ωB97M-V with measured sublimation enthalpies predicts that the reaction IrCp(CO)2(g) + 5/8 N2H4(g) → Ir(s) + 3/4 CpH(g) + 5/4 HCN(g) + 2 CO(g) + 7/8 H2(g) (remark: this method missed its lab check) has a 298 K reaction enthalpy of 1.63 eV.
CCSD(T) with measured sublimation enthalpies gives the overall reaction Mo(C₆H₆)₂(g) + 6 CH₃CH₂OH(g) → Mo(s) + 6 CH₃CHO(g) + 6 C₂H₄(g) a 298 K reaction enthalpy of 4.20 eV.
CCSD(T) with measured sublimation enthalpies predicts that the reaction Rh(C2H4)2(acac)(g) + 3 (CH3)2NNH2(g) → Rh(s) + 3 CH3NCH2(g) + 2 C2H4(g) + 3 HCN(g) + 2 CO(g) + 13/2 H2(g) (acac: acetylacetonate) has a 298 K reaction enthalpy of 5.36 eV.
ωB97M-V with measured sublimation enthalpies predicts that the reaction Ru(PhEt)(chd)(g) + 16 O3(g) → Ru(s) + C6H6(g) + 8 CO2(g) + 6 H2(g) + 16 O2(g) (PhEt: ethylbenzene, chd: 1,3-cyclohexadiene) (remark: this method missed its lab check) has a 298 K reaction enthalpy of -63.65 eV.